DFT results

| crystal | symmetry | system | functional | N(E) within ~0.4 eV of EF [states/eV per atom] |
|---|---|---|---|---|
| Al3Ca2Si4 | P21 | substitutional La impurity at the Ca site (site 1 of 2), 1 in 8 | DFT-LDA | 0.393 |